Calculated properties

## monoclinic NbNS (P21/c, monoclinic)
HSE06 results
calculated band gap: 0.00 eV